DFT results

A Si atom (bonded to 2 H and 2 N, and to O of the surface) of intact adsorbed SiH2(NMe2)2 on hydroxylated monoclinic HfO2(-111), with 2.3 terminal OH and 2.3 bridging OH per nm² (coverage 0.76 per nm²) was studied in r2SCAN ΔSCF on r2SCAN+rVV10 geometries (remark: its lab check passed, but had no case like this; a bond of the surface opens), where its E_B(Si 2p3/2) (adsorbate-free surface E_vac = 0, calibrated to one experimental line) equals 106.16 eV.
A surface Si atom (bonded to O and 2 Si, and to O of the adsorbate; 1.4 Å below the adsorbate-free surface's top heavy atom) beside reacted HCHO (inserted into a surface Si-Si bond) on OH/H-terminated Si(100)-(2×1) (one of each per dimer, all OH on the same side of the dimer row) (adsorbate coverage of 0.85 per nm²) was studied in r2SCAN ΔSCF on r2SCAN+rVV10 geometries (remark: the surface is metastable, as it has a lower form; other products may be lower), where its E_B(Si 2p3/2) (adsorbate-free surface E_vac = 0, calibrated to one experimental line) equals 105.26 eV, its Si 2p3/2 binding energy shift relative to the substrate peak equals 1.69 eV, its Si 2p3/2 core-level shift excluding final-state screening, relative to the same line of the substrate equals 0.90 eV and its ΔBE_final(Si 2p3/2) vs. substrate peak equals 0.79 eV.
A surface Si atom (bonded to 4 Ti, and to Si of the adsorbate; 0.1 Å above the adsorbate-free surface's top heavy atom) beside reacted SiMe3(OMe) (split into C3H9Si (on Si and Ti) and CH3O (on Ti)) on clean C54 TiSi2(001) surface (adsorbate coverage of 0.64 per nm²) was studied in RPBE ΔSCF on r2SCAN+rVV10 geometries (remark: its lab check passed, but had no case like this; the thin slab distorts; the surface is metastable, as it has a lower form; other products may be lower), where its binding energy of the Si 2p3/2 photoemission line (zero at the Fermi level, calibrated using one measured line) equals 99.24 eV and its Si 2p3/2 binding energy shift relative to the substrate peak equals 0.16 eV.
A Si atom (bonded to 4 O, and to O of the surface) of intact adsorbed Si(OEt)4 on clean m-ZrO2(-111) (adsorbate coverage of 0.75 per nm²) was studied in HSE06 ΔSCF on r2SCAN+rVV10 geometries (remark: its lab check passed, but had no case like this), where its E_B(Si 2p3/2) (adsorbate-free surface E_vac = 0, calibrated to one experimental line) equals 108.10 eV.